Calculated properties

BaHgTeS [Cmc2_1]; r2SCAN; calculated EP at the smallest direct gap: 2.84 eV; calculated absorption onset offset E_onset − Eg: 0.03 eV